Computed values

With Boltzmann equation in r2SCAN+U, with Mg's mass set to 58.7, we obtain for MgNiO2 (space group R-3m, #166) (temperature: 300, mass of: Mg, mass: 58.7) a mean width of the phonons, as a share of their frequency, at 300 K by the Boltzmann equation in r2SCAN+U, with one element's mass changed of 1.68 %, a share of the lattice thermal conductivity that is tunnelling between modes at 300 K by the Boltzmann equation in r2SCAN+U, with one element's mass changed of 0.99 %, a share of the heat-carrying phonons' scattering that is by four-phonon collisions at 300 K by the Boltzmann equation in r2SCAN+U, with one element's mass changed of 5.5 % and a free path beyond which half of the heat is carried at 300 K by the Boltzmann equation in r2SCAN+U, with one element's mass changed of 75.3 nm.